DFT results

compound; symmetry; system; method; mean atomic volume [Å³ per atom]
Cu2CaSnSSe3; Cm; -; r2SCAN+rVV10; 24.4
CdZnSn2As4; I-4; 4.5 GPa; GGA-PBEsol; 24.7